- Ca3Ni7Ge2 (R-3m): HSEsol electronic DOS in a window of about ±0.4 eV centered on the Fermi energy 0.354 states/eV per atom
- tetragonal ordered TaVGe0.5Si0.5 (P4mm), substitutional Zr on the Ta site (Zr_Ta) (next to 4 Ge and 1 Si), 1 in every 8 substituted: HSE electronic DOS in a window of about ±0.4 eV centered on the Fermi energy 0.355 states/eV per atom
- Ta2Mo2Se5Te3 (P3m1), neutral Ta interstitial, 36-atom cell: r²SCAN+rVV10 (remark: doubtful: the cells may differ in a second way, such as a distortion that only some of them made, so their differences needn't come from the stated change) electronic DOS in a window of about ±0.4 eV centered on the Fermi energy 0.348 states/eV per atom, total spin moment per cell 0.000 μ_B, maximum local spin moment 0.000 μ_B
- trigonal NbSn4S8Se2 (P-3m1), substitutional Bi on the Se site (BiSe), 1 in every 6 substituted: HSEsol (remark: doubtful: the cells may differ in a second way, such as a distortion that only some of them made, so their differences needn't come from the stated change) electronic DOS in a window of about ±0.4 eV centered on the Fermi energy 0.107 states/eV per atom
- hexagonal palladium monotelluride, substitutional Cl on the Te site (ClTe), 1 in every 16 substituted: optB88-vdW electronic DOS in a window of about ±0.4 eV centered on the Fermi energy 0.543 states/eV per atom
- tetragonal Sr4Au3Bi (I4/mmm), neutral Sr vacancy defect (VSr), 32-atom supercell: HSE electronic DOS in a window of about ±0.4 eV centered on the Fermi energy 0.371 states/eV per atom
- ScFe2Al4 (I4/mmm): r²SCAN electronic DOS in a window of about ±0.4 eV centered on the Fermi energy 0.511 states/eV per atom, electron spin polarization in an energy window around E_F -14.74 %, maximum local spin moment 2.296 μ_B
- trigonal AuAl (P-31m), substitutional Tl on the Al site (TlAl), 1 in every 18 substituted: HSE03 electronic DOS in a window of about ±0.4 eV centered on the Fermi energy 0.186 states/eV per atom
- rock-salt hafnium carbide, substitutional Pd on the Hf site (PdHf), 25% Pd-doped: GGA-PBEsol electronic DOS in a window of about ±0.4 eV centered on the Fermi energy 0.511 states/eV per atom
- tetragonal MgMn2Pd5 (I4/mmm), neutral Mg vacancy defect (VMg), 32-atom supercell: r²SCAN electronic DOS in a window of about ±0.4 eV centered on the Fermi energy 0.363 states/eV per atom, total spin moment per cell 0.000 μ_B, maximum local spin moment 4.208 μ_B
- Au3Sb2 (P21/c), Cd substituting for Au (6-fold site), 1 in 18: rev-vdW-DF2 electronic DOS in a window of about ±0.4 eV centered on the Fermi energy 0.338 states/eV per atom
- hexagonal TaWMoP3 (P-6m2): HSE electronic DOS in a window of about ±0.4 eV centered on the Fermi energy 0.352 states/eV per atom